formula	symmetry	system	theory	remark	result
Si	Fd-3m	interstitial Mg at the 30° Shockley partial, Burgers vector 1/6⟨112⟩, line along ⟨110⟩, glide plane (111), core structure: glide set, with its core atoms paired along the line, one defect per 15.4 Å of line	HSE06 on r²SCAN geometries	the same calculation in r2SCAN missed its lab check	binding energy to the dislocation (positive if they attract, Fermi level 0.16 eV above the valence band) 0.94 eV; binding energy to the dislocation (positive if they attract, Fermi level 1.11 eV above the valence band) 1.57 eV
SiC	P63mc	Ni on Si's site at the C core of the basal 30° Shockley partial, 4H polytype, Burgers vector 1/3⟨1-100⟩, line along ⟨11-20⟩, glide plane (0001), core structure: glide set, with its core atoms paired along the line, one defect per 12.3 Å of line	dielectric-dependent r²SCAN hybrid on r²SCAN geometries	the same calculation in r2SCAN missed its lab check in Si	binding energy to the dislocation (positive if they attract, charge -1) 1.18 eV